## HfZr2Ru3 (P-3m1, no. 164)
PET-MAD-S 1.6 (machine-learned potential) results
remark: without LO-TO splitting
ω_max(Γ): 195 cm-1

## Pt7Ag2(0001) surface (P-31m, no. 162), thickness t = 20.7 Å
SCAN+rVV10 results
DOS within ~0.2 eV of EF: 0.993 states/eV per atom

## Zr4NbN4 (I4/m, no. 87), neutral antisite zirconium on the niobium sublattice, 36-atom supercell, elemental reference states
r²SCAN results
defect formation enthalpy ΔHf: -0.6 eV

## TiTe (I41md, no. 109)
HSE12 results
computed highest occupied to lowest unoccupied eigenvalue gap: 0.068 eV

## Sc8Te(10-10) surface (P-62m, no. 189), thickness t = 14.5 Å
HSE results
remark: doubtful: it includes the strain energy of another functional's geometry
surface energy σ: 1.4 J/m²

## Ru3Ir2NiAl2(110) surface (P4/mmm, no. 123), thickness t = 9.6 Å
MS1 results
remark: doubtful: it includes the strain energy of another functional's geometry
surface energy σ: 2.8 J/m²

## Mg2ZrFeRh4 (P4/mmm, no. 123)
r²SCAN results
DOS within ~0.4 eV of EF: 0.266 states/eV per atom
spin polarization near EF: 2.46 %
highest spin magnetic moment among all atomic sites: 3.495 Bohr magnetons

## Mg3Cd2Zn3S8 (Pm)
r²SCAN results
computed widest DOS gap near the Fermi level EF: 2.377 eV
computed highest occupied to lowest unoccupied eigenvalue gap: 2.377 eV

## TiAg4Al (Cmmm)
OFR2 results
remark: doubtful: it includes the strain energy of another functional's geometry
E_f: 0.0 eV/atom

## marcasite-type RuN2, copper substituting for ruthenium, 1 in every 8 substituted
r²SCAN results
DOS within ~0.4 eV of EF: 0.407 states/eV per atom

## La2PtSe (P63/mmc, no. 194)
GGA-PBEsol results
E_f: -1.4 eV/atom

## Pd5AgZn4 (P4/mmm, no. 123)
r²SCAN results
E_f: -0.5 eV/atom

## La4Sc(101) surface (I4/mmm, no. 139), thickness t = 10.7 Å
PET-OMat-S (machine-learned potential) results
surface energy σ: 0.8 J/m²

## YB6 (Pm-3m, no. 221), aluminum substituting for boron, 1 in every 24 substituted
r2SCAN+SOC results
remark: doubtful: it includes the strain energy of another functional's geometry
substitution energy: 3.7 eV

## YZn2Ga2 (P4/nmm, no. 129), neutral antisite gallium on the zinc sublattice (4-fold site), 30-atom supercell, elemental reference states
r2SCAN+D3(BJ)-ATM results
defect formation enthalpy ΔHf: 0.0 eV

## BaPd2Ge(11-20) surface (P63/mmc, no. 194), thickness t = 8.8 Å
HSE results
remark: doubtful
DOS within ~0.2 eV of EF: 0.686 states/eV per atom